DFT-r2SCAN predicts that Ag₁₀LaBa (No. 47) has a Fermi-level density of states of 0.47 per eV per atom.

DFT-r2SCAN predicts that ScWB2 (P2/c) has a DOS(EF) (with SOC) of 0.30 per eV per atom and a cohesion energy calculated with SO coupling of 6.56 eV atom⁻¹.

r2SCAN+rVV10 gives Cs₄TeClF (No. 11) a Cs–F nearest-neighbor distance of 2.70 Å, a Cs–Cl nearest-neighbor distance of 3.41 Å and a Cs–Te nearest-neighbor distance of 3.74 Å.

DFT-HSE06 gives CuGd₃SiS₇ (No. 173) a calculated band-gap energy of 2.60 eV.

DFT-r2SCAN predicts that Cu₉Zr (No. 12) has a ΔHf of -0.01 eV atom⁻¹.

DFT-r2SCAN predicts that AlPdHf (No. 190) has a ΔHf of -0.77 eV atom⁻¹.

DFT-r2SCAN predicts that ThY₂ (No. 166) has an avg. Bader charge (Y) of 0.55 e and an avg. Bader charge (Th) of -1.10 e.

DFT-r2SCAN gives Y3Co4Al4 (I-43m) (remark: With all its spins parallel, the crystal lies 9.0 meV per spin above this order in r2SCAN, which is far less than in the model. So its spins don't follow the model, and none of these values can be relied on) an asymptotic Curie temperature of -174 K.